First-principles data

| Formula | System | Functional | Remark | Result |
|---|---|---|---|---|
| H2* dissociation to 2 H* on Ru(0001) + 2.5 MeCp/nm² | surface cell area 1.59 nm² | optB88-vdW//rev-vdW-DF2 | the same calculation in rev-vdW-DF2 missed its lab check on clean surfaces' barriers | reverse barrier height, E_b,rev, from products at infinite separation on the surface 0.81 eV; energy of the activated complex relative to the reactant in the gas phase -0.26 eV |
| gas-phase ligand exchange AlH(CH3CH(CH3)O)(CH3) + SiH4 → AlH2(CH3CH(CH3)O) + SiH3CH3 | - | transition-state theory with Eckart tunneling on r2SCAN-D4//ωB97X-D3(BJ) | not checked against measurements | decadic logarithm of the reaction rate constant in cm³ per molecule per second at 100 °C in the high-pressure limit -28.1; decadic logarithm of the reaction rate constant in cm³ per molecule per second at 200 °C in the high-pressure limit -25.1; decadic logarithm of the reaction rate constant in cm³ per molecule per second at 300 °C in the high-pressure limit -23.2; decadic logarithm of the reaction rate constant in cm³ per molecule per second at 400 °C in the high-pressure limit -21.8 |
| oxygen vacancy with incorporated fluorine near the interface between amorphous HfO2 and the amorphous SiO2 beneath it | in the amorphous HfO2, 2.0 Å away from interface 1 | HISS | one site in one model; the defect moves or rebonds away from this site; a lower structure may be missing; not checked against measurements | ΔE_pass relative to F2 molecules, E_F at mid-gap of a-HfO2 (negative = exothermic) -4.84 eV; DFT reaction energy of HF passivation with 1/2 H2 by-product, E_F at mid-gap in amorphous HfO2 (negative values exothermic) -1.80 eV |
| amorphous indium gallium oxide with an atomic In:Ga ratio of 3:1 | In atom (bonded to 6 O; 2.20 Å from the defect) at an O vacancy (charge +2; the missing O was bonded to 3 In and 1 Ga; nearest metals In at 2.1 Å, In at 2.2 Å, In at 2.6 Å, Ga at 2.6 Å and In at 3.6 Å) | LAK on r2SCAN geometries | such values missed their lab check, which had only other elements; a learned potential made the glass | indium-115 quadrupolar coupling C_Q 150 MHz |